compound & symmetry & functional & shear modulus [GPa] & Young's modulus [GPa] \\
\hline
IrNi$_{2}$Sc$_{3}$ & P-3m1 & r2SCAN & 55 & 144 \\